Sc2PdZn5 in P21/m, Hf substituting for Sc (10-fold site), 1 in 8
functional: HSE
electronic DOS in a window of about ±0.4 eV centered on the Fermi energy: 0.357 states/eV per atom

VNi2Ga in P63/mmc
functional: LDA
electronic DOS in a window of about ±0.4 eV centered on the Fermi energy: 0.803 states/eV per atom